| Crystal | Space group | Case | Method | Density of states within about 0.4 eV of the Fermi energy [states/eV per atom] |
|---|---|---|---|---|
| TaWSe2Te2 | P3m1 | N replacing Se (N(Se)) (next to 3 W), 25% N-doped, under +2% (0001) epitaxial strain | LAK | 0.400 |